AlInS2Se (Cc) was studied in LDA (remark: doubtful: it includes the strain energy of another functional's geometry), where its energy of mixing from In2S2Se and Al2S2Se in the I41md structure equals -5.393 meV/atom.